Computed values

formula & space group & theory & remark & spin polarisation in the vicinity of the Fermi level [%] \\
\hline
Sr$_3$LaFe$_4$O$_{12}$ & Im$\bar{3}$m & BEEF-vdW & doubtful & -48.55 \\